Simulation summary

We ran r2SCAN+rVV10 on an O atom (bonded to N and Si of the surface; accepting an H bond from O) of adsorbed atomic O on β-Si<sub>3</sub>N<sub>4</sub> (0001) facet functionalized with OH at 6.0/nm² and NH at 6.0/nm² (coverage 0.67 × 10¹⁴ cm⁻²) (remark: the surface is metastable, as it has a lower form; a bond of the surface opens) and found that its bond length O-N (to the surface) is 1.44 Å, its bond length O-Si (to the surface) is 1.66 Å, its hydrogen-bond length from H to its acceptor (accepted from O) is 1.85 Å and its height above the adsorbate-free surface's top heavy atom is -0.6 Å.